Computed values

zinc aluminum sulfide (space group P3m1, no. 156) by a fit to the RPA's screening (on r²SCAN's bands) -> inverse range of the screening 1.26 Å⁻¹